Computed values

formula & symmetry & system & functional & remark & result \\
\hline
alpha-AlF$_3$ (01-12) slab with one surplus AlF$_3$ formula unit on the surface & - & ligand transfer F* + AlCl3 → Cl* + AlFCl2, which hands Cl to the added Al atom (originally bonded to 5 F), cell area 1.92 nm² & rev-vdW-DF2//r2SCAN+rVV10 & not checked against measurements & energy of the most strongly bound state found relative to the separated reactants -2.38 eV; energy of the separated products relative to the most strongly bound state found 2.45 eV \\
diamond-cubic Ge & Fd-3m & Sb on Ge's site next to a vacancy of Ge, at the measured lattice, charge -2, spin 1/2, about Cs symmetry, nucleus: Sb with 3 Ge at 2.64 to 2.65 Å, part of the defect, 3.37 Å from the atom with the most spin & r2SCAN on HSE06 geometries & probably depends on the cell's size; the isotropic part lacks core polarization; in a test radical the isotropic part was over 25% off the all-electron value & isotropic part of the ¹²¹Sb hyperfine tensor 10.2 MHz; axial component (A∥ − A$_{iso}$)/2 of the antimony-121 hyperfine tensor 1.77 MHz \\
addition reaction Nb((CH$_3$)$_3$CN)(N(CH$_3$)$_2$)3(g) + Si$_2$H$_6$(g) → Nb(SiH$_3$NC(CH$_3$)$_3$)(N(CH$_3$)$_2$)3(SiH$_3$)(g) & - & - & PW6B95-D3(BJ)//ωB97X-D3(BJ) & not checked against measurements & ΔH‡ (298 K, singlet path, vs. separated reactants) 67.3 kJ/mol \\
pseudomorphic Si$_{0.5}$Ge$_{0.5}$ layer on the Si(001) substrate & - & Ge atom (bonded to 1 Si at 2.41 Å and 2 Ge at 2.45 to 2.52 Å; 2.1 Å from the defect's centre; 6.2 Å into the Si0.5Ge0.5 from the interface) at a Si vacancy (charge -1; spin moment 1 μB; 4.9 Å into the Si0.5Ge0.5 from the interface) in a stack & r2SCAN ΔSCF on HSE06 geometries & atoms' shifts narrowly missed their lab check; one small model of the interface; the mean of any spin-split line & Ge 2p CLS vs. the mean BE in the defect-free Si$_{0.5}$Ge$_{0.5}$ interior -0.76 eV \\